With r2SCAN with spin–orbit coupling, we obtain for electron carriers in MgP₂Zn₂ in P3̄m1 (remark: The undoped crystal's own electrons and holes change the coefficient by 10 μV/K or more up to 10¹⁸ per cm³ at 900 K, and the second set's often at heavier doping and lower temperature too. Those values hang on the gap, and on giving electrons and holes the same relaxation time. r2SCAN usually makes a gap too narrow. HSE06 gives these bands a gap of 1.22 eV) a Seebeck coefficient (1e+18 cm⁻³ doping, 900 K) of -557 μV K⁻¹, a Seebeck coefficient (1e+19 cm⁻³ doping, 900 K) of -450 μV K⁻¹, a Seebeck coefficient (1e+20 cm⁻³ doping, 900 K) of -261 μV K⁻¹ and a Seebeck coefficient (1e+21 cm⁻³ doping, 900 K) of -106 μV K⁻¹.

With HSE06 with spin–orbit coupling, we obtain for hole-type charge carriers in N₃ScY₂ in P3̄m1 a (S²σ/τ)_max at room temperature of 9.7 ×10¹⁰ W/(m K² s), a (S²σ/τ)_max at T = 600 K of 31 ×10¹⁰ W/(m K² s) and a (S²σ/τ)_max at T = 900 K of 60 ×10¹⁰ W/(m K² s).